Computed values

PBE0-D3(BJ)//ωB97X-D3(BJ) predicts that the gas-phase dissociation PH2(OiPr) → PH(OiPr) + H (remark: not checked against measurements) has a 0 K bond dissociation energy of 3.12 eV.

CCSD(T)//ωB97X-D3(BJ) gives the unimolecular decomposition of MgCl(SH)(g) to Mg(SH)(g) and Cl(g) (remark: not checked against measurements) a 0 K bond dissociation energy of 4.78 eV.